{"compound": "PtMo2Ti3", "space_group": "Cmmm, #65", "method": "EAM (force field)", "shear modulus (VRH average) [GPa]": 67.48, "E_VRH [GPa]": 179.1, "Hill-averaged Poisson ratio": 0.327, "polycrystalline longitudinal sound velocity [km s⁻¹]": 5.422, "transverse sound velocity vt of the polycrystalline aggregate [km s⁻¹]": 2.749, "Debye temperature from elastic constants [K]": 360.7}
{"compound": "V5NbC4", "space_group": "P4/m, #83", "method": "PET-MAD-S 1.6 (machine-learned potential)", "shear modulus (VRH average) [GPa]": 99.24, "E_VRH [GPa]": 264.4, "frequency of the highest optical mode at Γ in the computed cell [cm⁻¹]": 671.7, "mixing energy relative to Nb3C2 and V3C2 in the P4/mbm structure [meV per atom]": 70.12, "Hill-averaged Poisson ratio": 0.332, "polycrystalline longitudinal sound velocity [km s⁻¹]": 7.650}
{"compound": "MoV3Ta8", "space_group": "I4mm, #107", "method": "MACE-MPA-0 (machine-learned potential)", "shear modulus (VRH average) [GPa]": 43.64, "E_VRH [GPa]": 122.2, "frequency of the highest optical mode at Γ in the computed cell [cm⁻¹]": 195.4, "mixing energy relative to Ta2Mo and Ta2V in the P4/mmm structure [meV per atom]": -0.184, "Hill-averaged Poisson ratio": 0.400, "polycrystalline longitudinal sound velocity [km s⁻¹]": 4.325}
{"compound": "U2PN2", "space_group": "I4/mmm, #139", "method": "SevenNet-l3i5 (machine-learned potential)", "shear modulus (VRH average) [GPa]": 19.28, "E_VRH [GPa]": 54.39, "elastic tensor component C11 [GPa]": 176.6, "elastic tensor component C12 [GPa]": 73.57, "elastic tensor component C13 [GPa]": 67.47, "elastic tensor component C33 [GPa]": 147.2}
{"compound": "Ga5P3Sb2", "space_group": "Imm2, #44", "method": "PET-OMat-S (machine-learned potential)", "shear modulus (VRH average) [GPa]": 38.31, "E_VRH [GPa]": 94.48, "Hill-averaged Poisson ratio": 0.233, "Vickers hardness HV from an empirical formula [GPa]": 5.784, "polycrystalline longitudinal sound velocity [km s⁻¹]": 4.837, "transverse sound velocity vt of the polycrystalline aggregate [km s⁻¹]": 2.853}
{"compound": "Ag2GeS3", "space_group": "Cc, #9", "method": "PBEsol", "shear modulus (VRH average) [GPa]": 16.62, "E_VRH [GPa]": 45.76, "Hill-averaged Poisson ratio": 0.377, "polycrystalline longitudinal sound velocity [km s⁻¹]": 4.122, "transverse sound velocity vt of the polycrystalline aggregate [km s⁻¹]": 1.833}
{"compound": "In2Au3Pd3Ni", "space_group": "Cm, #8", "method": "MACE-MPA-0 (machine-learned potential)", "shear modulus (VRH average) [GPa]": 31.81, "E_VRH [GPa]": 87.87, "frequency of the highest optical mode at Γ in the computed cell [cm⁻¹]": 152.9, "mixing energy relative to Pd4Au3In2 and Ni4Au3In2 in the C2/m structure [meV per atom]": 12.73, "Hill-averaged Poisson ratio": 0.381, "polycrystalline longitudinal sound velocity [km s⁻¹]": 3.549}
{"compound": "SnAu5Y6", "space_group": "Cmmm, #65", "method": "PET-OMat-S (machine-learned potential)", "shear modulus (VRH average) [GPa]": 26.98, "E_VRH [GPa]": 72.50, "Hill-averaged Poisson ratio": 0.343, "polycrystalline longitudinal sound velocity [km s⁻¹]": 3.462, "transverse sound velocity vt of the polycrystalline aggregate [km s⁻¹]": 1.691, "Debye temperature from elastic constants [K]": 196.0}
{"compound": "Zn2Ag3Sc", "space_group": "P6_3/mmc, #194", "method": "SevenNet-0 (machine-learned potential)", "shear modulus (VRH average) [GPa]": 13.27, "E_VRH [GPa]": 37.73, "elastic tensor component C11 [GPa]": 121.1, "elastic tensor component C12 [GPa]": 96.57, "elastic tensor component C13 [GPa]": 59.35, "elastic tensor component C33 [GPa]": 85.95}
{"compound": "Bi2ScAlO6", "space_group": "R3", "method": "SevenNet-0 (machine-learned potential)", "shear modulus (VRH average) [GPa]": 50.44, "E_VRH [GPa]": 130.0, "frequency of the highest optical mode at Γ in the computed cell [cm⁻¹]": 670.1, "mixing energy relative to BiAlO3 and BiScO3 in the R3c structure [meV per atom]": 7.283, "Hill-averaged Poisson ratio": 0.288, "polycrystalline longitudinal sound velocity [km s⁻¹]": 4.699}
{"compound": "Sr3Na3As2Sb", "space_group": "P-62m, #189", "method": "MACE-MPA-0+D3(BJ) (machine-learned potential)", "shear modulus (VRH average) [GPa]": 26.70, "E_VRH [GPa]": 65.39, "elastic tensor component C11 [GPa]": 73.06, "elastic tensor component C12 [GPa]": 19.88, "elastic tensor component C13 [GPa]": 24.29, "elastic tensor component C33 [GPa]": 73.08}
{"compound": "InBP2", "space_group": "R3m, #160", "method": "PET-MAD-S 1.6 (machine-learned potential)", "shear modulus (VRH average) [GPa]": 44.74, "E_VRH [GPa]": 115.0, "elastic tensor component C11 [GPa]": 132.6, "elastic tensor component C12 [GPa]": 43.09, "elastic tensor component C13 [GPa]": 63.41, "elastic tensor component C33 [GPa]": 238.2}
{"compound": "Pt4Se3S", "space_group": "Pm-3m, #221", "method": "SevenNet-l3i5 (machine-learned potential)", "shear modulus (VRH average) [GPa]": 33.10, "E_VRH [GPa]": 91.95, "frequency of the highest optical mode at Γ in the computed cell [cm⁻¹]": 148.9, "Hill-averaged Poisson ratio": 0.389, "polycrystalline longitudinal sound velocity [km s⁻¹]": 3.892, "transverse sound velocity vt of the polycrystalline aggregate [km s⁻¹]": 1.660}
{"compound": "Al2Co3Mo", "space_group": "P4/mmm, #123", "method": "EAM (force field)", "remark": "doubtful: it relaxed to a cell whose proportions differ from the given one's by over 8%", "shear modulus (VRH average) [GPa]": 35.45, "E_VRH [GPa]": 96.40, "elastic tensor component C11 [GPa]": 181.3, "elastic tensor component C12 [GPa]": 69.79, "elastic tensor component C13 [GPa]": 109.5, "elastic tensor component C33 [GPa]": 112.2}
{"compound": "Pd2Sc2Ca", "space_group": "P4/mbm, #127", "method": "PBEsol", "shear modulus (VRH average) [GPa]": 19.41, "E_VRH [GPa]": 53.76, "elastic tensor component C11 [GPa]": 102.2, "elastic tensor component C12 [GPa]": 77.81, "elastic tensor component C13 [GPa]": 62.55, "elastic tensor component C33 [GPa]": 94.50}
{"compound": "VCrRbCl6", "space_group": "P312, #149", "method": "PBEsol", "shear modulus (VRH average) [GPa]": 9.86, "E_VRH [GPa]": 25.70, "elastic tensor component C11 [GPa]": 47.99, "elastic tensor component C12 [GPa]": 20.06, "elastic tensor component C13 [GPa]": 12.47, "elastic tensor component C33 [GPa]": 24.52}